Simulation summary

- NbW2Mo8(100) surface in C2/m, monoclinic, 5.6-Å-thick slab: HSE06 workfunction 3.83 eV